- S8Sn2TiV (space group C2/m), neutral interstitial Ti (Ti_i), 24-atom cell: DFT (r2SCAN) largest shift of a host atom 0.194 Å
- Cd7S8Zn (space group Imm2), neutral Li interstitial defect (Li_i), 32-atom cell: DFT (r2SCAN) largest shift of a host atom 0.954 Å
- As2K2Si (space group Ibam), neutral H interstitial defect (H_i), 30-atom cell: DFT (r2SCAN) largest shift of a host atom 0.181 Å
- AlBa4Zn (space group P4/mmm), neutral interstitial Ba (Ba_i), 24-atom cell: DFT (r2SCAN) (remark: doubtful: a label or description may not fit the structure that was computed) largest shift of a host atom 3.088 Å
- PdS4Zr2 (space group I4_1/amd), neutral interstitial S (S_i), 28-atom cell: DFT (PBEsol) largest shift of a host atom 0.555 Å
- Y8CoIn3 (space group P63mc), neutral Y vacancy (site 2 of 4), 24-atom cell: DFT (r2SCAN) largest shift of a host atom 0.197 Å
- MgHgTe2 (space group P-4m2), neutral H interstitial, 32-atom cell: DFT (r2SCAN) largest shift of a host atom 0.603 Å
- In3Ti (space group I4/mmm), neutral C interstitial defect (C_i), 36-atom cell: DFT (r2SCAN) largest shift of a host atom 0.208 Å
- Pd6AuSn12 (space group R-3), neutral Au interstitial, 38-atom cell: DFT (r2SCAN) largest shift of a host atom 2.624 Å
- CN2Nb2V (space group P3m1), neutral interstitial N (N_i), 48-atom cell: DFT (r2SCAN) largest shift of a host atom 0.646 Å
- In4LaScY2 (space group R-3m), neutral antisite In on the Y sublattice (In_Y), 32-atom cell: DFT (r2SCAN) largest shift of a host atom 0.477 Å
- Pd3Tl2S2 (space group R-3m), neutral N interstitial, 28-atom cell: DFT (r2SCAN) largest shift of a host atom 0.527 Å
- Sn2S3Se (space group P3m1), neutral Kr interstitial, 24-atom cell: r2SCAN+D3(BJ) largest shift of a host atom 0.519 Å
- AlNaP2S6 (space group Fdd2), neutral S vacancy (V_S) (site 1 of 3), 40-atom cell: DFT (r2SCAN) largest shift of a host atom 0.429 Å
- BNbPt (space group Cmcm), neutral B vacancy (V_B), 30-atom cell: DFT (r2SCAN) largest shift of a host atom 0.087 Å
- CaFeP2Ru (space group I-4m2), neutral interstitial Fe (Fe_i), 25-atom cell: DFT (PBEsol) largest shift of a host atom 0.449 Å
- SeSiU (space group I4/mmm), neutral B interstitial defect (B_i), 30-atom cell: DFT (PBEsol) largest shift of a host atom 0.176 Å
- CsAgZrF6 (space group P312), neutral F interstitial, 27-atom cell: hybrid DFT (HSE06) largest shift of a host atom 1.463 Å
- CGe3Si4 (space group C2), neutral interstitial C (C_i), 64-atom cell: DFT (r2SCAN) largest shift of a host atom 0.683 Å
- Ca2Ga2SrZn2 (space group R-3m), neutral interstitial Ga (Ga_i), 28-atom cell: DFT (r2SCAN) largest shift of a host atom 2.741 Å
- AuSr2Zn3 (space group Fmmm), neutral interstitial Sr (Sr_i), 36-atom cell: DFT (r2SCAN) largest shift of a host atom 1.462 Å
- CsF2 (space group I4/mmm), neutral Cs interstitial, 30-atom cell: DFT (r2SCAN) largest shift of a host atom 1.597 Å
- ScHf3Ir12 (space group P4/mmm), neutral He interstitial, 32-atom cell: DFT (r2SCAN) largest shift of a host atom 0.133 Å
- CaS5Sn2 (space group Pmmn), neutral interstitial Sn (Sn_i), 32-atom cell: r2SCAN+D3(BJ) largest shift of a host atom 2.064 Å
- Ag2GaS4Sc (space group I-4), neutral interstitial Ag (Ag_i), 32-atom cell: DFT (PBEsol) largest shift of a host atom 0.811 Å
- MoS8V2W (space group P-6m2), neutral interstitial W (W_i), 36-atom cell: r2SCAN+D3(BJ) largest shift of a host atom 1.380 Å
- Mo3Se5Te3Ti (space group P1), neutral interstitial Se (Se_i), 24-atom cell: r2SCAN+rVV10 largest shift of a host atom 2.630 Å
- Ca2Mg3Zn (space group R-3m), neutral O interstitial defect (O_i), 24-atom cell: DFT (r2SCAN) largest shift of a host atom 0.181 Å
- InGa2N2As (space group Imm2), neutral Ga vacancy (next to 2 N), 30-atom cell: DFT (r2SCAN) largest shift of a host atom 1.577 Å
- ZrCrB (space group P4/nmm), neutral B interstitial, 24-atom cell: DFT (r2SCAN) largest shift of a host atom 0.451 Å
- Cu2IrMg3 (space group P-3m1), neutral Ir vacancy (V_Ir), 48-atom cell: DFT (r2SCAN) largest shift of a host atom 0.103 Å
- LaY4Se5 (space group R-3m), neutral H interstitial, 30-atom cell: DFT (r2SCAN) largest shift of a host atom 0.191 Å